Simulation summary

SiH3OC(CH3)(CHC(CH3)(O)) adsorbed on the Mo (111) facet by rev-vdW-DF2 (remark: a lower, chelated state may have been missed) => O–Si bond length in the adsorbate 1.76 angstrom, r_max(Si–H), adsorbate-internal bonds 1.81 angstrom
SiIOC(CH3)(CHC(CH3)(O)) on the Si-termination of NiSi2(111) by rev-vdW-DF2 => O–Si bond length in the adsorbate 1.65 angstrom, Si–I bond length in the adsorbate 2.51 angstrom
SiI3OC(CH3)(CHC(CH3)(O)) adsorbed on the Si termination of IrSi(011) (unit cell with b < a < c) by rev-vdW-DF2 (remark: a lower, chelated state may have been missed) => O–Si bond length in the adsorbate 1.61 angstrom, r_max(Si–I), adsorbate-internal bonds 2.53 angstrom